According to SevenNet-0 (machine-learned potential), cubic Pb4C3Ge in P-43m has a VRH shear modulus G of 13.67 GPa, a VRH Young's modulus of 38.49 GPa, an elastic constant C11 of 85.61 GPa, an elastic constant C12 of 61.31 GPa and an elastic constant C44 of 14.80 GPa.